Calculated properties

| compound | symmetry | method | result |
|---|---|---|---|
| PN4H8I | P4/nbm | r2SCAN+rVV10 | m_e* (∥ ab) 0.41 mₑ; conduction-band effective mass along c 0.45 mₑ |
| UCa2Rb3S6 | C2/m | r2SCAN+rVV10 | effective mass m_n* for electrons 16° away from the a axis 5.8 mₑ; effective mass of electrons along the crystallographic b axis 7.0 mₑ; electron effective mass at 16° from c* 11 mₑ |
| BaNb2F12 | P1 | DFT (r2SCAN) | effective electron mass at 14° to the b* axis 37 mₑ |
| CrLi3H7 | Cm | DFT (r2SCAN) | effective electron mass at 3° to the c direction 1.0 mₑ; effective electron mass at 3° to the a* axis 5.2 mₑ; effective mass of electrons along the crystallographic b axis 12 mₑ |
| Ti2Rb3Cl9 | Cmc21 | r2SCAN+U+rVV10 | m_e* along a 2.8 mₑ; conduction-band effective mass along c 6.3 mₑ |
| RuSr2K3O6 | C2/m | DFT (r2SCAN) | m_e* along a 3.4 mₑ |
| TcCdO4Cl | C2/m | DFT (r2SCAN) | effective mass of electrons along the crystallographic b axis 2.3 mₑ; electron effective mass m_e* at 6° to [101] 6.4 mₑ; m_e* along [10−1] 16 mₑ |
| CeBaLiS3 | Cmcm | r2SCAN+rVV10 | m_e* along a 0.44 mₑ; effective mass of electrons along the crystallographic b axis 0.59 mₑ; conduction-band effective mass along c 0.90 mₑ |
| Rb2CoMnBr6 | P-1 | r2SCAN+U+rVV10 | effective electron mass at 3° to the c direction 1.6 mₑ; effective electron mass at 25° to the a* axis 1.6 mₑ; effective electron mass at 7° to the b* axis 1.7 mₑ |
| Hg3RbCl7 | C2/m | r2SCAN+rVV10 | electron effective mass m_e* at 13° to [10−1] 0.30 mₑ; effective mass of electrons along the crystallographic b axis 0.67 mₑ; electron effective mass m_e* at 4° to [101] 0.87 mₑ |
| CrIn3Li3Cl8 | C2/m | r2SCAN+U | effective mass of electrons along the crystallographic b axis 0.39 mₑ; effective mass m_n* for electrons 6° away from the a axis 0.40 mₑ; electron effective mass at 6° from c* 0.54 mₑ |
| ordered Rb0.5Li0.5AgCl2 | I222 | r2SCAN+rVV10 | m_e* along a 0.40 mₑ; effective mass of electrons along the crystallographic b axis 0.47 mₑ; conduction-band effective mass along c 0.78 mₑ |
| Tl2RbHCl4 | Fmm2 | r2SCAN+rVV10 | m_e* along a 0.29 mₑ; conduction-band effective mass along c 0.40 mₑ; effective mass of electrons along the crystallographic b axis 4.2 mₑ |
| PuPaRb2O6 | P4/mmm | DFT (r2SCAN) | m_e* (∥ ab) 5.4 mₑ |
| Bi3O2F5 | Pnma | DFT (r2SCAN) | effective mass of electrons along the crystallographic b axis 0.63 mₑ; m_e* along a 0.81 mₑ; conduction-band effective mass along c 0.96 mₑ |
| PtPTe | Pbcn | r2SCAN+rVV10 | conduction-band effective mass along c 0.45 mₑ; effective mass of electrons along the crystallographic b axis 2.0 mₑ; m_e* along a 3.1 mₑ |
| beta-Y2NCl3 | - | DFT (r2SCAN) | effective mass of electrons along the crystallographic b axis 1.0 mₑ; effective mass m_n* for electrons 9° away from the a axis 1.7 mₑ; electron effective mass at 9° from c* 6.8 mₑ |
| Ag2ErGdS4 | Cmm2 | DFT (r2SCAN) | m_e* along a 0.48 mₑ; conduction-band effective mass along c 0.54 mₑ; effective mass of electrons along the crystallographic b axis 0.87 mₑ |
| C36H30N4 | P-1 | r2SCAN+rVV10 | effective electron mass along a direction 6° from [010] 2.1 mₑ; effective mass m_n* for electrons 2° away from the a axis 22 mₑ |
| Fe4Li8O11 | P1 | r2SCAN+U | effective electron mass along a direction 8° from [010] 10 mₑ; effective electron mass at 6° to the a* axis 32 mₑ |
| PuHgCsSe3 | Cmcm | r2SCAN+rVV10 | conduction-band effective mass along c 2.1 mₑ; m_e* along a 7.0 mₑ |
| PdSrTe | I41md | r2SCAN+rVV10 | m_e* (∥ ab) 0.65 mₑ |
| KIrP2O8 | C2/m | DFT (r2SCAN) | m_e* along a 1.8 mₑ; effective mass of electrons along the crystallographic b axis 4.3 mₑ |
| Cd2TlNaO4 | I4/mmm | DFT (r2SCAN) | m_e* (∥ ab) 0.22 mₑ; conduction-band effective mass along c 0.17 mₑ |